Computed values

compound; symmetry; functional; remark; result
Na4Ag3Cl8; C2/m; r2SCAN meta-GGA; has imaginary modes; softest phonon mode frequency (negative if unstable) -28 cm-1
BiVSbO6; #15; r²SCAN+U; has imaginary modes; "softest phonon mode frequency (negative if unstable) -57 cm-1; maximum phonon frequency 706 cm-1; highest long-wavelength LO phonon frequency ω_LO 706 cm-1"